formula; functional; remark; migration energy of the substitutional copper–gold vacancy complex [eV]
copper diffusion in bulk face-centered cubic gold; DFT (r2SCAN); this method missed its lab check; 0.52